First-principles data

Crystal & Space group & Functional & D(EF) [per eV per atom] \\
\hline
Y2RhSn2 & C2/m & DFT (r2SCAN) & 0.47 \\
Cu₂Pt₃Mg & No. 65 & DFT (r2SCAN) & 0.40 \\
In₂AgY & No. 139 & DFT (r2SCAN) & 0.31 \\
NiCo₃Sc₂ & No. 166 & DFT (r2SCAN) & 0.43 \\
Y₄TeSe₃ & No. 221 & r²SCAN+rVV10 & 0.52 \\
BaPt2Al & Pmmn & DFT (r2SCAN) & 0.36 \\
RhIrPdPt & R3m & DFT (r2SCAN) & 1.29 \\
Sc6PtZn5 & Cmmm & DFT (r2SCAN) & 0.63 \\
Mn₃LaGe₂ & No. 194 & DFT (r2SCAN) & 0.63 \\
Au₃Yb₇ & No. 186 & DFT (r2SCAN) & 0.83 \\
Pt₂PdYSi₂ & No. 164 & DFT (r2SCAN) & 0.30 \\
Cr₂PSe₆ & No. 162 & r²SCAN+rVV10 & 0.42 \\